* AlMnLa₃Se₇ [P6₃, #173], at 300 K: r2SCAN+rVV10 frequency below which heat is carried in 100 nm grains (50%) 36 cm-1, frequency below which heat is carried in 100 nm grains (90%) 105 cm-1